Calculated properties

* SnSi2O6 (space group C222), pressure: 5 GPa: PET-OMat-S (machine-learned potential) average volume per atom 15.5 Å3/atom
* Cs2BaPb2Te4 (space group C2/m), +2.4% shear strain between [001] and [010]: hybrid DFT (HSE06) ⟨dNN⟩ 3.238 Å, minimum first-shell distance around Ba 3.472 Å, maximum distance from Ba to its first-shell neighbors 3.517 Å
* Ca2BiI (space group R-3m), 50% unlike-species pairs, P2/m ordering: MACE-MPA-0 (machine-learned potential) energy relative to the R-3m ordering 0.002 meV/atom
* La3In3ZrTe8 (space group R-3m), at the lattice parameters of Y3In3ZrTe8: PET-OMAD-S (machine-learned potential) G_VRH 18.12 GPa, VRH-averaged elastic modulus E 45.25 GPa, second-order elastic constant C11 49.41 GPa, second-order elastic constant C12 14.12 GPa, second-order elastic constant C13 23.19 GPa, second-order elastic constant C33 52.02 GPa
* Ca2Nb2SnGe (space group Cmcm), +1% uniaxial strain along [010]: DFT (r2SCAN) maximum distance from Sn to its first-shell neighbors 3.410 Å, avg. transverse strain εT -0.192 %
* YAu2GaAl (space group P4/nmm): DFT (r2SCAN) lattice parameter along the a axis 4.277 Å, unit-cell parameter c 10.65 Å, density 9.876 g/cm^3, ⟨dNN⟩ 2.664 Å, minimum first-shell distance around Y 3.238 Å, maximum distance from Y to its first-shell neighbors 3.454 Å
* Ta4AuC2As (space group P-6m2), biaxial ε∥ = -0.8%, (0001) plane: DFT (r2SCAN) lattice parameter along the a axis 3.234 Å, unit-cell parameter c 12.72 Å, density 14.70 g/cm^3, ⟨dNN⟩ 2.330 Å, minimum first-shell distance around Ta 2.175 Å, maximum distance from Ta to its first-shell neighbors 2.214 Å
* SnSi3O6 (space group R-3): r2SCAN+rVV10 average volume per atom 12.8 Å3/atom
* CaTiRhP2 (space group I-4m2): MACE-MPA-0 (machine-learned potential) average volume per atom 16.8 Å3/atom
* ZnHg3P8 (space group C2/m), biaxial ε∥ = +0.75%, (100) plane: rVV10 (remark: doubtful: a label or description may not fit the structure that was computed) average volume per atom 22.0 Å3/atom
* LuZnPO (space group R-3m), -1.2% uniaxial strain along [0001]: DFT-PBEsol average volume per atom 15.4 Å3/atom
* CoTiRhSe4 (space group Cm): hybrid DFT (HSE06) largest atomic spin magnetic moment 1.861 μB
* HgMg4Se2Te3 (space group R3m), uniaxially strained by -1.6% along [11-20]: AM05 CBM effective mass 0.13 mₑ
* CaGeS2O8 (space group R-3m): SCAN CBM effective mass 0.93 mₑ
* InGa7Te3Se5 (space group P3m1): DFT (LDA) (remark: doubtful: it includes the strain energy of another functional's geometry) ΔHf -0.41 eV per atom
* PtLi7 (space group Fm-3m): DFT (LDA) average volume per atom 14.6 Å3/atom
* WMoC (space group Pca21), +1.6% uniaxial strain along [001]: DFT (r2SCAN) computed Eg 0.00 eV
* RbAsCl4 (space group C2): SevenNet-l3i5 (machine-learned potential) (remark: doubtful: it relaxed to a cell whose proportions differ from the given one's by over 8%; without LO-TO splitting) top zone-centre optical mode 363 cm^-1
* BaSrTl2I6 (space group R3), uniaxially strained by +4.5% along [0001]: SCAN average volume per atom 50.2 Å3/atom
* Hf3Ru (space group Pm-3n), at the lattice parameters of Nb3Ru: hybrid DFT (HSE06) density of states N(E) averaged over approximately EF ± 0.2 eV 0.754 states/eV per atom
* Ta8Cr (space group I4/mmm): MACE-MPA-0 (machine-learned potential) lowest optical phonon frequency at Γ (imaginary shown as negative) 71.18 cm^-1
* Hg3Zn5S7Se (space group P3m1): MS2 computed Eg 0.56 eV
* Zr4TaC3N2 (space group R-3m): DFT-PBEsol density of states N(E) averaged over approximately EF ± 0.2 eV 0.233 states/eV per atom
* Hf2NbTe6 (space group P-31c): DFT (r2SCAN) density of states N(E) averaged over approximately EF ± 0.4 eV 0.512 states/eV per atom
* YLuN2 (space group P-3m1), pressure: 8 GPa: DFT (r2SCAN) lattice parameter along the a axis 3.364 Å, unit-cell parameter c 16.48 Å, density 9.002 g/cm^3, ⟨dNN⟩ 2.376 Å, minimum first-shell distance around Lu 2.360 Å, maximum distance from Lu to its first-shell neighbors 2.361 Å
* CaS2C2O6H6 (space group R-3): rev-vdW-DF2 computed min. direct gap 4.799 eV
* MnGa2Al6 (space group P-6): SCAN density of states N(E) averaged over approximately EF ± 0.4 eV 0.345 states/eV per atom
* C4Cl3CoO4Pb (space group R3): rVV10 G_VRH 4.57 GPa, VRH-averaged elastic modulus E 11.99 GPa, second-order elastic constant C11 16.52 GPa, second-order elastic constant C12 8.21 GPa, second-order elastic constant C13 5.37 GPa
* CdInAsTe (space group R3m): DFT (LDA) (remark: without LO-TO splitting) top zone-centre optical mode 218 cm^-1
* CuCN (space group P6mm), biaxial ε∥ = -1.2%, (11-20) plane: hybrid DFT (HSE06) average volume per atom 18.3 Å3/atom
* C10H12N2O8S2 (space group P-1), pressure: 1.5 GPa: rVV10 lowest optical phonon frequency at Γ (imaginary shown as negative) 59.37 cm^-1
* Mg2Al3GaTe8 (space group C2): PBEsol0 computed Eg 3.07 eV